| crystal | system | functional | remark | free-surface segregation energy from a substitutional site in bulk Ir (negative if bound) (solute at its most stable site on either fracture surface) [eV] |
|---|---|---|---|---|
| Zn at the Σ5 (310)[001] symmetric tilt grain boundary in fcc Ir | one solute atom per 0.94 nm² | r²SCAN | not checked against measurements | -1.44 |